Calculated properties

1. Ge3S2Se (space group P-3m1): optB88-vdW modulus of rigidity (Hill average) 45.74 GPa, polycrystalline Young's modulus (Hill) 110.3 GPa, C11 119.5 GPa, C12 26.59 GPa, C13 41.20 GPa, C33 104.8 GPa
2. CdI2-type tin(IV) selenide: LDA modulus of rigidity (Hill average) 20.86 GPa, polycrystalline Young's modulus (Hill) 54.52 GPa, C11 108.8 GPa, C12 36.49 GPa, C13 35.25 GPa
3. cubic strontium molybdenum trioxide (space group Pm-3m): PET-OMat-S (machine-learned potential) modulus of rigidity (Hill average) 51.82 GPa, polycrystalline Young's modulus (Hill) 139.6 GPa, C11 215.8 GPa, C12 120.0 GPa, C44 54.63 GPa, Poisson's ratio (Hill) 0.347; vs experiment: shear modulus = 70 GPa (cubic perovskite)
4. Si5Sn (space group P3m1): LDA modulus of rigidity (Hill average) 53.77 GPa, polycrystalline Young's modulus (Hill) 132.8 GPa, C11 159.2 GPa, C12 49.50 GPa, C13 38.95 GPa, C33 178.2 GPa
5. CCo2Te (space group Pmn21): PET-OMat-S (machine-learned potential) modulus of rigidity (Hill average) 44.32 GPa, polycrystalline Young's modulus (Hill) 120.1 GPa
6. Ag3In3Zn2 (space group P-6m2): PET-MAD-S 1.6 (machine-learned potential) modulus of rigidity (Hill average) 15.02 GPa, polycrystalline Young's modulus (Hill) 41.66 GPa, C11 68.01 GPa, C12 51.67 GPa, C13 53.55 GPa, C33 119.3 GPa
7. BNb4PTe2 (space group P-3m1): SevenNet-l3i5 (machine-learned potential) modulus of rigidity (Hill average) 36.05 GPa, polycrystalline Young's modulus (Hill) 99.06 GPa, C11 153.4 GPa, C12 91.58 GPa, C13 132.7 GPa, C33 245.3 GPa
8. ScGa2AlO6 (space group P-6m2): MACE-MPA-0 (machine-learned potential) modulus of rigidity (Hill average) 56.72 GPa, polycrystalline Young's modulus (Hill) 153.2 GPa, C11 257.9 GPa, C12 202.3 GPa, C13 83.22 GPa, C33 291.2 GPa